gas-phase reaction HfI4 + Si(NH2)(OSiH3)3 → Hf(NHSi(OSiH3)3)I3 + HI, second reactant: a molecular model of an amino group on oxide; surface modeled: silicon oxynitride by ωB97X-D3(BJ) (remark: another of the model's groups binds in the highest saddle, which may lie too low) => activation entropy ΔS‡ at 298 K and 1 bar for the singlet pathway from isolated reactants -225.9 J/(mol K), vibrational zero-point component of Δ‡H on the singlet PES referenced to the separated reactants -8.1 kJ mol⁻¹
Si(100)-(2×1), with one Cl on each dimer atom, C atom (in C2H4O; bonded to 3 H and C) of reacted MeCHO (inserted into a surface Si-Si bond), coverage 0.85 per nm² by r2SCAN+rVV10 (remark: other products may be lower) => bonded C–H distance 1.09 Å, interatomic distance between bonded C atoms 1.51 Å, z coordinate relative to the highest non-hydrogen atom of the slab without adsorbate 0.9 Å
(101)-oriented α-cristobalite SiO2 with a single-silanol surface concentration of 4.9 × 10¹⁴ cm⁻², C atom (in C7H20HfN3; bonded to 3 H and N; one of 3 alike) of the adsorbed product of the step O-Hf(NEtMe)3* + MeNH2 → O-Hf(NHMe)(NEtMe)2* + HNEtMe (earlier: Hf(NEtMe)4 binds at O-H and loses NEtMe as HNEtMe), surface coverage 0.61 nm⁻² by r2SCAN ΔSCF on r2SCAN+rVV10 geometries (remark: its lab check passed, but had no case like this; the product may have lower forms) => C 1s core-level binding energy (CLBE, from the surface's pre-adsorption vacuum level, aligned to one measured peak) 290.84 eV
the aqueous cleavage of the Ge-Ge bond of Ge(GeH3)F2-GeH3 (a cluster model of germanium) by OH⁻, 3 further explicit waters, etchant at 1 mol/L, associative path by B3LYP-D4/C-PCM (remark: this method missed its lab check; ωB97M-V's barriers for Ge and SiGe are far above those from measured etch rates) => increase in Gibbs energy at 25 °C across the pair of points setting the barrier in ωB97M-V 101.5 kJ mol⁻¹
attack of HF(aq) that breaks the Si–N bond of Si(NHSiH3)3-NH2 (a cluster representing silicon nitride), 1 M etchant, 3 more waters treated explicitly, associative channel by r2SCAN-D4/SMD//B3LYP-D4 (remark: this method missed its lab check; the change with temperature is unreliable; ωB97M-V's Si-N barriers are far below those from measured etch rates) => log10 of the per-bond transition state theory rate in s⁻¹ at 80 °C in 1 M etchant 9.3
a-Si3N4 with an areal density of 4.3 per nm² for NH2 and 4.3 per nm² for NH, reaction N-H* + MoCl5 → N-MoCl4* + HCl at a full inhibitor layer of methanesulfonic acid (bound by MeSO3H + NH2* → CH3SO3* + NH3; 3.4 per nm²), less one molecule per cell,, A = 1.16 nm² per cell by HSE06-D3(BJ)//r2SCAN+rVV10 (remark: not checked against measurements; its edge-sharing tetrahedra may be unusually reactive; one patch of a glass that a learned potential made; the slab has a lower form) => TS energy relative to separated reactants -0.69 eV, activation energy E_a referenced to the adsorbed state 0.50 eV, transition-state energy difference between the inhibited and uninhibited surfaces (inhibited − uninhibited, each at its best site) 0.57 eV, reaction energy to the adsorbed products, relative to the separated reactants -1.21 eV, reaction energy from the separated reactants to the separated products 0.10 eV
Cu2O(100) with 5.6×10¹⁴ cm⁻² bridging OH (copper native oxide model), reaction O-H* + MoCl5 → O-MoCl4* + HCl at a full inhibitor layer of aniline (bound by aniline + OH* → C6H6N* + H2O; 4.2 per nm²), at a gas pressure of 10 Pa, in a 1.43 nm² simulation cell by transition-state theory on r2SCAN+rVV10 (remark: not checked against measurements; the adsorbed precursor is ionized, so this holds only at about one per cell; with estimated vibrations) => log10 A (s⁻¹), reaction from the adsorbed state, 400 °C 12.8, log10 of the forward rate constant from the adsorbed state (s⁻¹) at 400 °C -3.1
Ge in Fd-3m, interstitial Ag at the coherent twin boundary on (111), charge +1, relative to its lowest site in the bulk by PBEsol on rescaled r2SCAN geometries (VASP) (remark: not checked against measurements) => segregation energy at a site with 6 germanium neighbours, 0.0 Å from the fault centre -0.167 eV
gas-phase reaction ReF4 → ReF3 + F by a collision-limit estimate on CCSD(T)//PBE0-D3(BJ) (remark: not checked against measurements) => upper bound on log10(k∞/s⁻¹) at 200 °C -32.4, upper bound on log10(k∞/s⁻¹) at 300 °C -23.8, upper bound on log10(k∞/s⁻¹) at 400 °C -17.8
4-atom rhodium cluster on the (0001) surface of titanium, lowest-energy isomer identified, without surface reaction by RPBE (remark: the same calculation in r2SCAN+rVV10 missed its lab check; the slab's magnetism may be an artefact) => cluster binding energy per atom vs. separated adatoms on the surface (positive = bound) -0.03 eV, E_detach (one atom to an isolated adatom) 0.00 eV, formation energy per atom relative to the bulk metal -1.14 eV, E_b/n relative to isolated gas-phase atoms (positive = bound) 6.13 eV, reaction energy for dissociation into adsorbed fragments of 2 and 2 atoms -0.04 eV
SiICH2CHCH2* dissociation into CH2CHCH2* and SiI* on the Ni/Si-terminated NiSi(111) surface by harmonic transition-state theory on r2SCAN+rVV10//rev-vdW-DF2 (remark: the same calculation in rev-vdW-DF2 missed its lab check on barriers; the surface itself rearranges) => log₁₀ of the forward rate constant k_f (s⁻¹) at 200 °C 2.5, log₁₀ of the forward rate constant k_f (s⁻¹) at 300 °C 4.5, log₁₀ of the forward rate constant k_f (s⁻¹) at 400 °C 5.9
bixbyite In2O3 in No. 206, carbon-on-oxygen substitution, q = +4, C relaxed off-site to a vacancy–interstitial-like geometry, no electron–phonon scattering, defect density 1e20 cm⁻³ by HSE06 (partly with r2SCAN force constants) + T-matrix and Boltzmann transport (remark: the same calculation in r2SCAN missed its lab check on dopants that give free carriers; the change in the bonds probably reaches beyond the atoms calculated; rough, as an atom is too loosely held to be harmonic) => mean phonon-defect scattering rate τ⁻¹ at 0.5 THz from the mass perturbation V_M alone 1.7e-05 ns⁻¹, mean phonon-defect scattering rate τ⁻¹ at 1 THz from the mass perturbation V_M alone 0.00026 ns⁻¹, mean phonon-defect scattering rate τ⁻¹ at 1.5 THz from the mass perturbation V_M alone 0.0013 ns⁻¹, mean phonon-defect scattering rate τ⁻¹ at 2 THz from the mass perturbation V_M alone 0.0038 ns⁻¹, mean phonon-defect scattering rate τ⁻¹ at 3 THz from the mass perturbation V_M alone 0.014 ns⁻¹, mean phonon-defect scattering rate τ⁻¹ at 4 THz from the mass perturbation V_M alone 0.017 ns⁻¹
amorphous Rh35Al65, melt-quenched by LDA on PBEsol geometries (remark: a learned potential made the glass) => N(E_F) 0.31 states/(eV atom)
near-interfacial silicon vacancy in a SiO2/Si0.75Ge0.25 heterostructure ((110) orientation, Si0.75Ge0.25 strained in plane to match silicon), 4.5 Å from interface 2 on the Si0.75Ge0.25 side, at a site with 1 Ge and 3 Si nearest neighbours by HSE (remark: one site in one model; a nearby site is lower; a lower state of another sort isn't counted; a broken-symmetry spin state; this method missed its lab check) => Hubbard U of the defect level, U_eff, with q = -1 as the middle charge state 0.36 eV
non-crystalline Ga-Zn oxide of metal composition Ga:Zn = 1:1, Ga atom (neighbours O at 1.77, 1.84 and 1.88 Å; H at 1.65 Å; nearest metal Zn at 2.66 Å; 1.65 Å from the defect) at an O vacancy holding two H (charge 0; as two H on metals; the missing O was bonded to 2 Ga and 2 Zn; nearest metals Ga at 1.9 Å, Zn at 2.3 Å, Zn at 2.7 Å, Zn at 3.0 Å and Ga at 3.0 Å) by LAK on r2SCAN geometries (remark: such values missed their lab check; a learned potential made the glass; the sign means little, as η is near 1) => ⁷¹Ga quadrupolar coupling constant C_Q -19.7 MHz, electric field gradient asymmetry parameter 0.90
rutile TiO2 in P42/mnm, As on Ti's site by r²SCAN (remark: this charge state isn't settled) => Bader charge of the As atom in charge state +1 2.92 e, Bader charge of the As atom in charge state -1 2.01 e
zinc-blende SiC, rhenium-on-carbon substitution, under the most favourable growth conditions for the dopant, Δμ_Re = -0.12 eV and Δμ_C = 0 eV relative to the elemental phases by r2SCAN with HSE06 band edges (remark: not converged with the cell's size; not checked against measurements) => defect formation energy ΔH_D,q (q = +2, E_F = E_V) 5.55 eV, defect formation energy ΔH_D,q (q = +1, E_F = E_V) 6.42 eV, defect formation energy ΔH_D,q (q = 0, E_F = E_V) 8.35 eV, defect formation energy ΔH_D,q (q = -1, E_F = E_V) 10.82 eV, defect formation enthalpy with the Fermi energy at midgap 7.54 eV
amorphous HfO2 with 6.7×10¹⁴ OH/cm², CF3COOH adsorbed, at a gas pressure of 10 Pa, in a 1.19 nm² simulation cell by transition-state theory on rev-vdW-DF2//r2SCAN+rVV10 (remark: not checked against measurements; one patch of a glass that a learned potential made) => log10 of the fractional coverage of physisorbed or chemisorbed intact molecules in equilibrium with the gas at 250 °C, not counting reactions -4.8
[HfF(OH)5]²⁻ in aqueous solution, singlet state, octahedral geometry by ωB97M-V/SMD//B3LYP-D4 with no outer waters => IAO-derived charge on the hafnium atom 1.66 e, IAO charge q(F) of the ligand atom -0.65 e, IAO group charge averaged over the hydroxide ligands -0.60 e, maximum hydrogen IAO charge 0.376 e
IrSi in No. 62, random distribution of iridium vacancies, 6.0 defects per 100 lattice sites, i.e. 12% of the Ir sublattice, static lattice, directionally averaged by r2SCAN + Kubo-Greenwood on PBEsol geometries (remark: not checked against measurements; over 15% unsure, as the sampled cells differ; the true value may be far higher, owing to localization; part may come from the host's own distortion) => residual electrical resistivity 305 μΩ cm, residual resistivity per unit defect concentration 51 μΩ cm per % of sites
amorphous Al2O3 with 7.2×10¹⁴ OH/cm², reaction [C4H9O3P]H* + Mo(NtBu)2(NMe2)2 → [C4H9O3P]Mo(NtBu)2(NMe2)* + HNMe2 (Mo(NtBu)2(NMe2)2 = bis(tert-butylimido)bis(dimethylamido)molybdenum) at a full inhibitor layer of butylphosphonic acid (bound by BuPO3H2 + OH* → PC4H10O3* + H2O; 5.4 per nm²), less one molecule per cell,, at a gas pressure of 10 Pa, in a 1.11 nm² simulation cell by transition-state theory on HSE06-D3(BJ)//r2SCAN+rVV10 (remark: not checked against measurements; an upper limit; one patch of a glass that a learned potential made; the reference layer relaxed to a lower form; the slab has a lower form; with estimated vibrations) => log10 of the reactive sticking coefficient at 250 °C 0.0
freestanding (110)-oriented cubic fluorite CeO2 (Fm-3m) film 5 cation layers thick, unpassivated by r2SCAN+rVV10 (remark: not checked against measurements) => surface excess stress parallel to the cell edge of length 5.43 Å (positive values indicate tension) -0.38 N/m, surface stress ⊥ 5.43 Å cell edge (+ tensile, − compressive) 3.76 N/m, absolute shear surface stress along the 5.43 Å lattice vector 0.01 N/m
bare Rh(111), F atom (bonded to Rh of the surface; one of 2 alike) of reacted SF6 (split into F3S (on Rh) and 3 × F (on Rh)), coverage 1.01 per nm² by RPBE ΔSCF on r2SCAN+rVV10 geometries (remark: not checked against measurements; other products may be lower) => F 1s CLS vs. S-bonded F in gas-phase SF6 (WF of the adsorbate-free surface added) -6.80 eV
amorphous oxide with a metal composition of In:Ga:Zn = 2:1:2, O atom (bonded to 3 In; 3.99 Å from the defect) at an O vacancy holding one H (charge +1; as H on metal; the missing O was bonded to 3 In and 1 Ga; nearest metals Ga at 1.9 Å, In at 2.2 Å, In at 2.4 Å, In at 2.5 Å and Ga at 3.4 Å) by HSE06 on r2SCAN geometries (remark: such values missed their lab check; a learned potential made the glass) => C_Q (e²qQ/h) of ¹⁷O 6.75 MHz
aqueous Ge–H oxidation reaction between CH3C(O)OOH and the Ge(GeH3)2(OH)-H cluster model of Ge, microsolvated by 3 additional waters, 1 mol/L etchant, concerted oxidation by ωB97M-V/C-PCM//B3LYP-D4 (remark: this method missed its lab check; the change with temperature is unreliable; B3LYP-D4 and ωB97M-V disagree, so the saddle may be misplaced; probably too high, as this functional overestimates saddles with a long O-O bond; ωB97M-V's barriers for Ge and SiGe are far above those from measured etch rates) => log10 of the per-bond transition state theory rate in s⁻¹ at 80 °C in 1 M etchant -6.9
gas-phase electron-impact dissociative ionization RuCl3(NH2) + e⁻ → NH2⁺ + RuCl3 + 2e⁻ by CCSD(T)//ωB97X-D3(BJ) (remark: not checked against measurements; some of this molecule's thresholds have a large triples correction) => thermochemical threshold E_th(0 K) 13.67 eV
Cu in No. 225, complex of an interstitial C atom and a substitutional P_Cu defect, 108-site cell, 1.75 Å separation, no common host neighbours, C with 4 Cu neighbours by r²SCAN (remark: not checked against measurements) => binding energy E_b (positive values indicate an attractive interaction) 0.304 eV
AlN(0001), with NH2 on three in four of the top Al atoms and NH3 on the rest, reaction N-H* + Ru(EtCp)2 → N-Ru(EtCp)* + EtCpH (Ru(EtCp)2 = bis(ethylcyclopentadienyl)ruthenium), 1.00 nm² cell by HSE06-D3(BJ)//r2SCAN+rVV10 (remark: r2SCAN+rVV10 missed its lab check on barriers; a lower path may exist; the polar slab has an unscreened field) => TS energy relative to separated reactants 2.88 eV
α-GaN, hydrogen interstitial adjacent to interstitial nitrogen, charge 0, atom: Ga with 4 N at 1.86 to 1.94 Å, 2.8 Å from the defect by HSE06 ΔSCF on r2SCAN geometries (remark: such values missed their lab check, which had only other elements) => Ga 2p XPS chemical shift relative to the defect-free host -0.29 eV
am-Ga2O3, Ga atom (bonded to 4 O at 1.80 to 1.94 Å), sample 1, generated by quenching, no defect introduced by LAK on r2SCAN geometries (remark: such values missed their lab check; a learned potential made the glass) => ⁷¹Ga quadrupolar coupling constant C_Q -12.4 MHz
amorphous InGaZnO4 with 6.9 OH per nm², reaction O-H* + SiH3(NiPr2) → O-SiH3* + HNiPr2 (first ligand exchange), 1.16 nm² cell by RPBE//r2SCAN+rVV10 (remark: r2SCAN+rVV10 missed its lab check on barriers; a higher saddle may lie on the way; one patch of a glass that a learned potential made; the by-product is still bonded) => reverse activation energy from the adsorbed products 0.56 eV
iPr-amd adsorbed on Si-terminated NiSi2(111), iPr-amd: N,N'-diisopropylacetamidinate by r2SCAN+rVV10//rev-vdW-DF2 (remark: the same calculation in rev-vdW-DF2 missed its lab check) => formation energy relative to CH4(g), NH3(g) and H2(g) 6.15 eV